Calculated properties

Task: estimate the r²SCAN result for Sm4TaN5 (C2/m).
Answer: density 9.70 g/cm³, energy above competing phases 49 meV/atom and states at Fermi level 0.20 per eV per atom

Q: What does r2SCAN, of the electrons alone, at long wavelengths give for LiGaB2O5 (Ima2)?
A: The birefringence is 0.060 and the refractive index is 1.766.

Q: What does r²SCAN give for LiSmBi2 (P4/nmm)?
A: The shear modulus is 27 GPa and the Young's modulus is 67 GPa.

Q: What does r²SCAN give for BaPd5Sb4 (P4/n)?
A: The density is 7.91 g/cm³, the energy above competing phases is 95 meV/atom, the cohesive energy is 3.83 eV/atom and the states at Fermi level is 0.47 per eV per atom.

Experimentally, GeO2 (rutile, P42/mnm) has a band gap of 4.68 eV.
Task: estimate the HSE06 result for GeO2 (germanium dioxide) (C2/c).
Answer: calculated band gap 5.1 eV

Task: estimate the r²SCAN result for Y2Ru (Fm-3m) (no spin).
Answer: shear modulus 16.1 GPa and Young's modulus 45.1 GPa

Q: What does r²SCAN give for InBi2 (P4/nmm)?
A: The formation energy is 0.1 eV/atom.

Task: estimate the Boltzmann equation in r2SCAN+rVV10 result for NiPS3 (nickel phosphorus trisulfide) (C2/m) (temperature: 300).
Answer: mean width of the phonons, as a share of their frequency, at 300 K by the Boltzmann equation in r2SCAN 1.02 % and share of the lattice thermal conductivity that is tunnelling between modes at 300 K by the Boltzmann equation in r2SCAN 1.80 %